Computed values

## wurtzite gallium nitride, gold in an interstitial position, charge +2, spin 1/2, about Cs symmetry, nucleus: Ga with 4 N at 1.90 to 2.01 Å and 1 Ga at 2.73 Å, 5.69 Å from the atom with the most spin
hybrid DFT (HSE06) results
remark: the sign means little, as η is near 1
⁶⁹Ga nuclear quadrupole coupling eQV_zz/h: -31.3 MHz
asymmetry parameter η: 0.96